First-principles data

Calculations on rhombohedral Y2AuAl6Si4 [R-3m] with DFT-r2SCAN yield an Au-site Vzz of 7.85 ×10²¹ V/m², an EFG asymmetry parameter η at the Au site of 0.00, an absolute value of the nuclear quadrupole coupling constant of gold of 104 MHz and a highest pure quadrupole resonance frequency of gold of 51.9 MHz.

Calculations on rhombohedral Ir2PdSn4 [R-3m] with DFT-r2SCAN yield an Ir-site Vzz of -17.7 ×10²¹ V/m², an EFG asymmetry parameter η at the Ir site of 0.00, an absolute value of the nuclear quadrupole coupling constant of iridium of 349 MHz and a highest pure quadrupole resonance frequency of iridium of 175 MHz.

Calculations on orthorhombic Ag3Au2Ga3 [Cmcm] with DFT-r2SCAN yield an Au-site Vzz of 10.5 ×10²¹ V/m², an EFG asymmetry parameter η at the Au site of 0.82, an absolute value of the nuclear quadrupole coupling constant of gold of 139 MHz and a highest pure quadrupole resonance frequency of gold of 76.8 MHz.

With r²SCAN+rVV10, we obtain for monoclinic Rb4AgAuP2 [C2/m] an Au-site Vzz of -58.2 ×10²¹ V/m², an EFG asymmetry parameter η at the Au site of 0.09, an absolute value of the nuclear quadrupole coupling constant of gold of 770 MHz and a highest pure quadrupole resonance frequency of gold of 386 MHz.

Calculations on hexagonal La3RuPt2Sn3 [P-62m] with DFT-r2SCAN yield a Ru-site Vzz of -1.22 ×10²¹ V/m².

Calculations on tetragonal YScPtAg [P4mm] with DFT-r2SCAN yield a Pt-site Vzz of -8.09 ×10²¹ V/m² and an EFG asymmetry parameter η at the Pt site of 0.00.

Calculations on orthorhombic Sc2IrPtGa4 [Amm2] with DFT-r2SCAN yield an Ir-site Vzz of 11.6 ×10²¹ V/m², an EFG asymmetry parameter η at the Ir site of 0.05, an absolute value of the nuclear quadrupole coupling constant of iridium of 229 MHz, a highest pure quadrupole resonance frequency of iridium of 115 MHz, a Pt-site Vzz of 16.0 ×10²¹ V/m² and an EFG asymmetry parameter η at the Pt site of 0.17.

With DFT-r2SCAN, we obtain for tetragonal LaIrInGa4 [P4/mmm] an Ir-site Vzz of 1.67 ×10²¹ V/m² and an EFG asymmetry parameter η at the Ir site of 0.00.

With r²SCAN+U, we obtain for triclinic Cu2NiIrO6 [P1] an Ir-site Vzz of 5.57 ×10²¹ V/m² and an EFG asymmetry parameter η at the Ir site of 0.81.

With DFT-r2SCAN, we obtain for BaHgZnF6 [P312] a Hg-site Vzz of 10.8 ×10²¹ V/m² and an EFG asymmetry parameter η at the Hg site of 0.00.

Calculations on rhombohedral Hg [R-3m] with DFT-r2SCAN yield a Hg-site Vzz of -6.74 ×10²¹ V/m², an EFG asymmetry parameter η at the Hg site of 0.00, an absolute value of the nuclear quadrupole coupling constant of mercury of 63.1 MHz and a highest pure quadrupole resonance frequency of mercury of 31.6 MHz.

Calculations on tetragonal SrAu2O4 [I41/a] with DFT-r2SCAN yield an Au-site Vzz of 11.4 ×10²¹ V/m² and an EFG asymmetry parameter η at the Au site of 0.62.

Calculations on triclinic Na17Ba14CaN6 [P-1] with DFT-r2SCAN yield a Ca-site Vzz of -0.18 ×10²¹ V/m², an EFG asymmetry parameter η at the Ca site of 0.81, an absolute value of the nuclear quadrupole coupling constant of calcium of 0.180 MHz and a highest pure quadrupole resonance frequency of calcium of 0.036 MHz.

With DFT-r2SCAN, we obtain for hexagonal RhIr2Zn3Ga3 [P-62m] an Ir-site Vzz of -8.51 ×10²¹ V/m², an EFG asymmetry parameter η at the Ir site of 0.00, an absolute value of the nuclear quadrupole coupling constant of iridium of 168 MHz and a highest pure quadrupole resonance frequency of iridium of 83.9 MHz.

Calculations on tetragonal CaMnIrP2 [I-4m2] with DFT-r2SCAN yield an Ir-site Vzz of 7.61 ×10²¹ V/m², an EFG asymmetry parameter η at the Ir site of 0.08, an absolute value of the nuclear quadrupole coupling constant of iridium of 150 MHz and a highest pure quadrupole resonance frequency of iridium of 75.1 MHz.

With DFT-r2SCAN, we obtain for orthorhombic IrPTe [Pbca] an Ir-site Vzz of -8.53 ×10²¹ V/m², an EFG asymmetry parameter η at the Ir site of 0.93, an absolute value of the nuclear quadrupole coupling constant of iridium of 168 MHz and a highest pure quadrupole resonance frequency of iridium of 95.6 MHz.

Calculations on tetragonal PuOs2Si2 [I4/mmm] with DFT-r2SCAN yield an Os-site Vzz of 14.6 ×10²¹ V/m², an EFG asymmetry parameter η at the Os site of 0.00, an absolute value of the nuclear quadrupole coupling constant of osmium of 303 MHz and a highest pure quadrupole resonance frequency of osmium of 152 MHz.

Calculations on La5Mn2B6 [R-3m] with DFT-r2SCAN yield a Mn-site Vzz of 4.18 ×10²¹ V/m², an EFG asymmetry parameter η at the Mn site of 0.00, an absolute value of the nuclear quadrupole coupling constant of manganese of 33.4 MHz, a highest pure quadrupole resonance frequency of manganese of 10.0 MHz, a B-site Vzz of 0.50 ×10²¹ V/m² and an EFG asymmetry parameter η at the B site of 0.12.

With DFT-r2SCAN, we obtain for Sc4Ir2PtZn [R-3m] an Ir-site Vzz of -0.25 ×10²¹ V/m², an EFG asymmetry parameter η at the Ir site of 0.00, an absolute value of the nuclear quadrupole coupling constant of iridium of 4.85 MHz, a highest pure quadrupole resonance frequency of iridium of 2.43 MHz, a Pt-site Vzz of -0.18 ×10²¹ V/m² and an EFG asymmetry parameter η at the Pt site of 0.00.

With DFT-r2SCAN, we obtain for trigonal PdPtAg [P3m1] a Pt-site Vzz of -8.84 ×10²¹ V/m² and an EFG asymmetry parameter η at the Pt site of 0.00.

Calculations on monoclinic Co3TeO8 [C2/m] with r²SCAN+U+rVV10 yield a Te-site Vzz of 12.3 ×10²¹ V/m² and an EFG asymmetry parameter η at the Te site of 0.40.

With DFT-r2SCAN, we obtain for monoclinic LiCm2IrO6 [P21/c] a Li-site Vzz of -0.09 ×10²¹ V/m², an Ir-site Vzz of 18.5 ×10²¹ V/m² and an EFG asymmetry parameter η at the Ir site of 0.44.

With DFT-r2SCAN, we obtain for monoclinic FeRh2Ir [Cm] an Ir-site Vzz of -1.69 ×10²¹ V/m², an EFG asymmetry parameter η at the Ir site of 0.82, an absolute value of the nuclear quadrupole coupling constant of iridium of 33.3 MHz and a highest pure quadrupole resonance frequency of iridium of 18.4 MHz.

With DFT-r2SCAN, we obtain for rhombohedral Sr4Au2Zn [R-3m] an Au-site Vzz of -11.5 ×10²¹ V/m², an EFG asymmetry parameter η at the Au site of 0.00, an absolute value of the nuclear quadrupole coupling constant of gold of 152 MHz and a highest pure quadrupole resonance frequency of gold of 76.0 MHz.